{"formula": "Ba3HfZr2P6", "sg": "C2/m", "xc": "DFT (LDA)", "density of states within about 0.4 eV of the Fermi energy [states/eV per atom]": 0.234}
{"formula": "WRu6Ti5", "sg": "Cmmm", "xc": "HSEsol", "density of states within about 0.4 eV of the Fermi energy [states/eV per atom]": 0.348}
{"formula": "MgSn2Bi2", "sg": "R-3m", "xc": "AM05", "V/N [Å³ per atom]": 29.9}
{"formula": "Na2HCl", "sg": "P4/mmm", "xc": "DFT (r2SCAN)", "onset energy of strong light absorption (abs. coeff. 10/μm) [eV]": 4.917, "589 nm reflectivity [%]": 6.268, "refractive index at 589 nm": 1.668, "absorption index k at 589 nm": 0.000, "refractive index at 193 nm": 1.622, "absorption index k at 193 nm": 0.898}
{"formula": "AlW7", "sg": "P4/mmm", "xc": "PET-OMat-S (machine-learned potential)", "c44 [GPa]": 119.8, "VRH Poisson's ratio": 0.330, "longitudinal wave velocity of the polycrystalline aggregate [km/s]": 4.825, "transverse elastic wave velocity in the polycrystal [km/s]": 2.432, "Debye characteristic temperature from elastic data [K]": 322.1}
{"formula": "Cs2BaIrO4", "sg": "I-4m2", "xc": "optPBE-vdW", "remark": "not the ground state", "total magnetic moment per atom [μ_B/atom]": 0.00}
{"formula": "TaP", "sg": "Cmcm", "case": "-1% biaxial strain in the (001) plane", "xc": "DFT (r2SCAN)", "a [Å]": 3.159, "cell length b [Å]": 8.828, "lattice parameter c [Å]": 4.354, "theoretical density [g/cm3]": 11.59, "avg. NN distance r_NN [Å]": 2.487, "shortest P–neighbor distance in the first coordination shell [Å]": 2.487, "lab value": "unstrained TaP (NbAs type, I41md): density 10.9 g/cm³"}
{"formula": "Rb2VBr5", "sg": "I4mm", "xc": "DFT-PBEsol", "density of states within about 0.2 eV of the Fermi energy [states/eV per atom]": 0.830, "spin polarisation in the vicinity of the Fermi level [%]": 100, "highest spin moment of any atom [Bohr magnetons]": 1.864}